Ni2Ba2KF9 in R3m | r²SCAN+U | volume: 14.2 Å³ per atom
Zn8Au5Ag in I-4 | DFT (r2SCAN) | electrons per atom (filled shells, Ag 4d): 9.9 | band centre from the Fermi level (filled shells, Ag 4d): -4.89 eV | electrons per atom (filled shells, Au 5d): 9.8 | band centre from the Fermi level (filled shells, Au 5d): -5.12 eV | electrons per atom (filled shells, Zn 3d): 10 | band centre from the Fermi level (filled shells, Zn 3d): -7.77 eV
Ga6Zn6Mg in Immm | DFT (r2SCAN) | states at the Fermi level: 0.28 per eV per atom
Lu3NbO7 in P-1 | DFT (r2SCAN) | elastic constant (C24): 6.7 GPa | elastic constant (C25): 2.1 GPa | elastic constant (C26): 23.8 GPa | elastic constant (C34): 23.7 GPa | elastic constant (C35): -25.2 GPa | elastic constant (C36): 14.4 GPa
NpAc3O6Cl3 in P63/m | DFT (r2SCAN) | volume: 18.3 Å³ per atom
YCo2GeB in I4mm | DFT (r2SCAN) | unscreened plasma energy of free electrons: 4.40 eV | least unscreened plasma energy over polarisations: 3.59 eV | lowest plasmon: 14.90 eV | sunlight absorbed by an opaque piece: 47 % | daylight through a 10 nm film: 32 % | width of hyperbolic range: 0.00 eV
Cu2Ni3Ba in P6/mmm | DFT (r2SCAN) | electrons per atom (filled shells, Ba 5p): 6.0 | band centre from the Fermi level (filled shells, Ba 5p): -12.97 eV | electrons per atom (filled shells, Ni 3d): 9.0 | band centre from the Fermi level (filled shells, Ni 3d): -1.35 eV | electrons per atom (filled shells, Cu 3d): 9.8 | band centre from the Fermi level (filled shells, Cu 3d): -2.95 eV
Pt6IrRh2 in P-1 | DFT (r2SCAN) | field gradient Vzz (Rh): 0.30 ×10²¹ V/m² | field gradient's asymmetry (Rh): 0.58
Np3PaSr4N8 in R-3m | DFT (r2SCAN) | volume: 16.8 Å³ per atom
Zn9Pt2Y3 in Immm | DFT (r2SCAN) | mean Bader basin volume (Y): 15.6 Å³ | mean Bader basin volume (Pt): 24.0 Å³ | mean Bader basin volume (Zn): 16.5 Å³
La2PtCu3Ga4 in P-4m2 | DFT (r2SCAN) | unscreened plasma energy of free electrons: 4.38 eV | least unscreened plasma energy over polarisations: 3.28 eV | lowest plasmon: 13.40 eV | plasmonic quality −ε1/ε2 at 633 nm: 0.46 | sunlight absorbed by an opaque piece: 36 % | daylight through a 10 nm film: 32 %
V2GaTe4 in C2/m | r²SCAN+rVV10 | largest spin moment within a sphere: 2.05 μB
Bi2AuPt7Sb2 in I4/mmm | DFT (r2SCAN) | colour CIELAB (L*): 84 | colour CIELAB (a*): 2 | colour CIELAB (b*): 7 | colour CIELAB (C*): 7
InAg2La in P63/mmc | DFT (r2SCAN) | colour CIELAB (L*): 76 | colour CIELAB (a*): 2 | colour CIELAB (b*): 7 | colour CIELAB (C*): 8
C12H24N2O6S2V in P1 | r²SCAN+rVV10 | other spins edge below the valence band top: 0.59 eV | other spins edge above the conduction band bottom: 0.44 eV
NiAs-type titanium monoantimonide | DFT (r2SCAN) | states at Fermi level with spin-orbit coupling: 0.77 per eV per atom